Calculated properties

bare Ru(0001) surface, bis(2,4-dimethylpentadienyl)ruthenium adsorbed on a full inhibitor layer of aniline (bound by aniline → C6H6N* + ½ H2; 1.9 per nm²), 1.57 nm² cell / r2SCAN+rVV10 / d(H_ads–Ru_surf), shortest: 2.58 Å / z(Ru, precursor) − z(top heavy atom, undisturbed layer): 3.0 Å / Bader net charge of the adsorbate: -0.03 e